[DFT-PBEsol] cubic Ta₂ReOs [#225]: magnetization M = 0.00 μB per atom
[r2SCAN+rVV10] cubic Au₃NbSe₄ [#215]: magnetization M = 0.00 μB per atom
[DFT-r2SCAN] cubic Li₂TlIn [#216]: magnetization M = 0.00 μB per atom
[HSE06+D3] orthorhombic IBr [#63]: magnetization M = 0.00 μB per atom
[DFT-HSE06] orthorhombic CaMgGeO₄ [#62]: magnetization M = 0.00 μB per atom
[rev-vdW-DF2] hexagonal CsSb₄O₆Cl [#191]: magnetization M = 0.00 μB per atom
[HSE06+D3] cubic perovskite KZnF₃: magnetization M = 0.00 μB per atom
[DFT-PBE] BaHgGe2Se6 [P1]: magnetization M = 0.00 μB per atom
[DFT-r2SCAN] rhombohedral Pt₃CuAs₈ [#148]: magnetization M = 0.00 μB per atom
[DFT-r2SCAN] monoclinic Rb₂Po₂O₅ [#14]: magnetization M = 0.00 μB per atom
[r2SCAN+rVV10] BaAl2TeI6 [Cc]: magnetization M = 0.00 μB per atom
[DFT-r2SCAN] monoclinic YAs₂P₃ [#11]: magnetization M = 0.00 μB per atom
[DFT-r2SCAN] orthorhombic BaMgGa [#62] (remark: the magnetic order is undecided): magnetization M = 0.09 μB per atom
[r2SCAN+rVV10] tetragonal MnTlAs [#129]: magnetization M = 0.00 μB per atom
[DFT-r2SCAN] Mg3W2TeO12 [P2/c]: magnetization M = 0.00 μB per atom
[DFT-r2SCAN] Ta3Ga [Pm-3n]: magnetization M = 0.00 μB per atom